Computed values

Q: What does r2SCANh give for Ba4Ni3O9 in P321 (remark: the magnetic order is undecided)?
A: The site magnetic moment (max.) is 1.69 Bohr magnetons, the saturation magnetisation μ_0M_s is 0.10 T and the E(lowest non-FM order) − E(FM) is 0.0 meV per magnetic atom.

Task: estimate the r2SCAN result for CuCo2O4 in I41/amd.
Answer: site magnetic moment (max.) 0.52 Bohr magnetons and saturation magnetisation μ_0M_s 0.00 T

Q: What does r2SCAN give for SrYMgFeO6 in Pc?
A: The site magnetic moment (max.) is 2.36 Bohr magnetons, the saturation magnetisation μ_0M_s is 0.00 T and the E(lowest non-FM order) − E(FM) is -11 meV per magnetic atom.

Q: What does r2SCAN give for FeCo3 in P63/mmc?
A: The site magnetic moment (max.) is 2.94 Bohr magnetons, the saturation magnetisation μ_0M_s is 2.17 T, the magnitude of the spin polarisation of the Fermi-level density of states is 78 % and the E(lowest non-FM order) − E(FM) is 127 meV per magnetic atom.

Task: estimate the r2SCAN+U result for Ca2CuTeO6 in P-1.
Answer: site magnetic moment (max.) 0.72 Bohr magnetons, saturation magnetisation μ_0M_s 0.00 T and E(lowest non-FM order) − E(FM) -3 meV per magnetic atom

Task: estimate the r2SCAN result for UCdPN in P4/nmm (remark: the magnetic order is undecided).
Answer: site magnetic moment (max.) 1.63 Bohr magnetons and saturation magnetisation μ_0M_s 0.32 T

Task: estimate the r2SCAN result for LaMnB4 in Cmmm.
Answer: site magnetic moment (max.) 2.68 Bohr magnetons, saturation magnetisation μ_0M_s 0.00 T, magnitude of the spin polarisation of the Fermi-level density of states 0.00 % and E(lowest non-FM order) − E(FM) -56 meV per magnetic atom

Task: estimate the r2SCAN+U result for Ni(ClO3)2 in P21/c.
Answer: site magnetic moment (max.) 1.72 Bohr magnetons, saturation magnetisation μ_0M_s 0.20 T and E(lowest non-FM order) − E(FM) 1 meV per magnetic atom